{"compound": "C₂₂H₁₄N₂", "space_group": "P2₁/c", "system": "external pressure of 4.5 GPa", "method": "rVV10", "minimum optical phonon frequency ω_min at the Γ point (imaginary modes negative) [cm^-1]": 56.56}